{"compound": "Al(111) (clean surface)", "system": "surface Al atom (bonded to 9 Al, and to N of the adsorbate; 0.1 Å above the adsorbate-free surface's top heavy atom; one of 2 alike) beside the adsorbed product of the step NH3 → NH2* + H* (NH3 dissociates at a bond to H), coverage = 0.91/nm2", "method": "r²SCAN on r²SCAN+rVV10 geometries", "remark": "the product may have lower forms", "ground-state q_Bader(Al) [e]": 0.62, "QTAIM charge of Al in the presence of the core hole, including the hole's charge [e]": -0.61}
{"compound": "Ta4N3", "space_group": "I4/mmm, No. 139", "system": "Al-for-N substitution, B1-derived structure with ordered vacancies, energetically preferred inequivalent site", "method": "r2SCAN meta-GGA", "net Bader charge of aluminum [e]": 0.18, "Al site moment, m(Al) [μB]": 0, "relaxation volume [Å3]": 13.6, "d_min(Al-Ta) [angstrom]": 2.41, "d_min(Al-N) [angstrom]": 3.13}
{"compound": "alpha-aluminum oxide", "space_group": "R-3c, No. 167", "system": "F–Y complex (F_O–Y_Al), charge -1, atom: Al with 1 F at 1.72 Å and 5 O at 1.85 to 1.97 Å, 1.7 Å from the defect", "method": "r2SCAN meta-GGA", "Al Bader charge q (ground state) [e]": 2.50, "change in Al Bader charge relative to the perfect crystal [e]": -0.01}
{"compound": "bare AlN(10-10)", "system": "surface Al atom (bonded to 3 N, and to N of the adsorbate; 0.1 Å above the adsorbate-free surface's top heavy atom) beside reacted HfCp(NMe2)3 (split into C9H17HfN2 (on Al and N) and C2H6N (on Al)), coverage 0.59 per nm²", "method": "r²SCAN on r²SCAN+rVV10 geometries", "remark": "other products may be lower", "ground-state q_Bader(Al) [e]": 2.40, "QTAIM charge of Al in the presence of the core hole, including the hole's charge [e]": 2.68}
{"compound": "Ta(110) (clean surface)", "system": "Al atom (in AlCl2; bonded to 2 Cl, and to 3 Ta of the surface) of the adsorbed product of the step AlCl3 → AlCl2* + Cl*, coverage = 0.81/nm2", "method": "r²SCAN on r²SCAN+rVV10 geometries", "remark": "the product may have lower forms", "ground-state q_Bader(Al) [e]": 1.12, "QTAIM charge of Al in the presence of the core hole, including the hole's charge [e]": 0.57, "adsorbate's uptake of Bader electrons in response to core ionisation (overstates the charge transfer)": 1.34}